First-principles data

According to SevenNet-l3i5 (machine-learned potential), VCu3SeS3 [R3m] ((0001) plane strained biaxially by +2.25%) has a volume of 20.9 Å³ per atom.